First-principles data

Calculations on tetragonal BiOBr (+0.75% [100] uniaxial strain) with rev-vdW-DF2 (remark: doubtful) yield a directionally averaged hole effective mass (harmonic mean) of 1.115 m_0.

With DFT (PBEsol), we obtain for chalcopyrite CuInSe$_2$ ((001) biaxial strain, ε$_∥$ = +1.5%, ε$_⊥$ = 0) an avg. NN distance r$_{NN}$ of 2.477 angstrom, a distance from selenium to the closest atom in its first coordination shell of 2.422 angstrom and a longest center-to-vertex distance in the Se coordination polyhedron of 2.642 angstrom.

With PET-MAD-S 1.6+D3(BJ) (machine-learned potential), we obtain for NaCl-type SrS an isotropic aggregate V$_P$ of 5.306 km s⁻¹, a transverse wave speed c$_T$ in a polycrystalline solid of 3.146 km s⁻¹ and a Debye temperature Θ$_D$ from the average sound velocity of 344.8 K.

With PET-OMat-S (machine-learned potential), we obtain for hexagonal RbAu$_4$Al$_6$ (P-6m2) a cell volume per atom of 19 Å^3/atom.

With DFT (PBE), we obtain for L12 AlFe$_3$ a mean density of states in a window of roughly ±0.2 eV centred on E$_F$ of 0.506 states/eV per atom, an average band velocity magnitude at E$_F$ of 2.841 10⁵ m/s, a spin polarization near E$_F$ of -36.94 % and a largest atomic spin magnetic moment of 2.335 Bohr magnetons. As measured, AlFe3 (ordered bcc, Fm-3m) has an ordered moment of 2.14 μB (for Fe, Fe site with eight Fe neighbours).

Calculations on MnFe2Pd4Ni5 (Pmm2) with PET-OMat-S (machine-learned potential) yield a cell volume per atom of 13 Å^3/atom.

With DFT (PBE), we obtain for hexagonal La$_4$P$_2$O$_3$ (P-6m2) a cell volume per atom of 22 Å^3/atom.

With DFT (PBEsol), we obtain for cubic AlN (Fm-3m) a transverse wave speed c$_T$ in a polycrystalline solid of 7.447 km s⁻¹ and a Debye temperature Θ$_D$ from the average sound velocity of 1206 K. In experiments on AlN (P63mc), the transverse speed of sound is 6.27 km/s (ceramic, density 3.23 g/cm3) and the Debye temperature is 1000 K (calorimetric, Debye fit to Cp over wide temperature range).

Calculations on monoclinic RuNiSi$_2$ (P2$_1$) ((100) plane strained biaxially by -0.8%) with PET-OMat-S (machine-learned potential) yield a lowest optical phonon frequency at Γ (imaginary shown as negative) of 134.7 1/cm.

With non-SCC DFTB (tight binding), we obtain for alpha-cristobalite SiO$_2$ (applied [110]–[001] shear of +0.75%) an E$_{strain}$ of 0.168 meV per atom and a shear stress of 0.536 GPa.

With PET-OMat-S (machine-learned potential), we obtain for monoclinic AlB$_3$N$_3$P (Cm) (-0.5% [001] uniaxial strain) an E$_{strain}$ of 0.206 meV per atom and an axial stress under uniaxial loading (tensile positive) of -1.574 GPa.

Calculations on cubic HfSi$_2$ (Fm-3m) with DFT (r2SCAN) yield an E$_{form}$ of 0.3 eV per atom.

With PBE+D3(BJ), we obtain for Al4P3As (R3m) an electron band mass of 0.33 m_0.

With vdW-DF-C09, we obtain for hexagonal HfVS$_4$ (P-6m2) (alternating spin-up and spin-down (10-10) planes) a mean density of states in a window of roughly ±0.4 eV centred on E$_F$ of 0.506 states/eV per atom and a largest atomic spin magnetic moment of 0.001 Bohr magnetons.

Calculations on trigonal AuGaTe$_2$ (P-3m1) with DFT-LDA yield a mean density of states in a window of roughly ±0.2 eV centred on E$_F$ of 0.420 states/eV per atom and an average band velocity magnitude at E$_F$ of 7.730 10⁵ m/s.

With DFT (PBEsol), we obtain for rhombohedral Pt$_3$Fe (R-3m) a total magnetic moment per atom of 0.9 μ_B/atom. In experiments on Pt3Fe (disordered, Fm-3m), the saturation moment per atom is 1 μB (disordered by plastic deformation, 24.9 at.% Fe).

Calculations on trigonal ordered Ga$_{0.5}$Al$_{0.5}$Sb (P3m1) ((11-20) plane strained biaxially by -4.5%) with DFT (PBE) yield an E$_{strain}$ of 39.13 meV per atom and a direction-averaged in-plane stress σ$_{ip}$ (positive for tension) of -4.505 GPa.

Calculations on cubic Ni$_2$VSb (Fm-3m) with WC yield a mean density of states in a window of roughly ±0.2 eV centred on E$_F$ of 1.081 states/eV per atom, an average band velocity magnitude at E$_F$ of 2.021 10⁵ m/s, a spin polarization near E$_F$ of 58.85 % and a largest atomic spin magnetic moment of 1.453 Bohr magnetons.

Calculations on Zn4SnSe5 (R-3m) with DFT (PBE) yield a mass density of 6.179 g/cm³, an avg. NN distance r$_{NN}$ of 2.712 angstrom, an a-axis lattice constant of 3.886 angstrom, a c of 47.78 angstrom and a ⟨d⟩ from the Zn site to its 6 NNs of 2.712 angstrom.

With MACE-MPA-0+D3(BJ) (machine-learned potential), we obtain for rhombohedral CaZrO$_3$ (R-3) an E$_{form}$ of -3.5 eV per atom. When CaZrO3 (Pnma) is measured, the formation enthalpy is -3.6591 eV/atom (298 K).

Calculations on monoclinic NaLuAg$_8$Sb$_4$ (C2/m) with DFT (PBE) yield an E$_{form}$ of -0.2 eV per atom.

Calculations on monoclinic WMo$_2$ (C2/m) (applied [010]–[001] shear of +1.8%) with rev-vdW-DF2 yield a mean density of states in a window of roughly ±0.2 eV centred on E$_F$ of 0.561 states/eV per atom.

With PET-OMat-S (machine-learned potential), we obtain for rhombohedral RuNi$_3$Sn$_4$ (R3) an E$_{form}$ of -0.1 eV per atom.

With DFT (r2SCAN), we obtain for monoclinic MgVAsO$_6$ (Cm) (-0.75% [001] uniaxial strain) a longest center-to-vertex distance in the As coordination polyhedron of 1.869 angstrom and an avg. transverse strain ε$_T$ of 0.177 %.

With DFT (PBEsol), we obtain for rhombohedral Ta$_4$Nb$_3$C$_7$ (R-3m) ((0001) plane strained biaxially by -3%) an a-axis lattice constant of 3.047 angstrom, a c of 55.12 angstrom, a mass density of 12.21 g/cm³, an avg. NN distance r$_{NN}$ of 2.190 angstrom, a distance from carbon to the closest atom in its first coordination shell of 2.185 angstrom and a longest center-to-vertex distance in the C coordination polyhedron of 2.206 angstrom.

Calculations on a sheet of PbHfNP (-1.5% biaxial strain in its plane) with DFT-LDA yield a mean density of states in a window of roughly ±0.2 eV centred on E$_F$ of 0.483 states/eV per atom.

Calculations on monoclinic GeSi$_2$ (C2/c) with DFT (PBE) (remark: doubtful) yield an electron band mass of 0.30 m_0.

With DFT (r2SCAN), we obtain for monoclinic Si$_8$C$_3$Ge$_5$ (Pm) (at p = 4 GPa) a mean density of states in a window of roughly ±0.4 eV centred on E$_F$ of 0.114 states/eV per atom.

Calculations on monoclinic ScAl$_2$BN$_4$ (Pm) (same cell size and shape as GaAl$_2$BN$_4$) with PBE0 yield a calculated E$_g$ (direct) of 5.378 eV.

With DFT-LDA, we obtain for rhombohedral Sn$_4$C$_3$Ge (R3m) ((0001) plane strained biaxially by +0.8%) (remark: doubtful) an E$_{strain}$ of 1.047 meV per atom.

Calculations on tetragonal Ba$_2$TiRuO$_6$ (P4/mmm) with DFT (PBE) yield a cell volume per atom of 13 Å^3/atom.

With PBE+U, we obtain for monoclinic CaCuFeF$_7$ (C2/c) a largest atomic spin magnetic moment of 4.410 Bohr magnetons.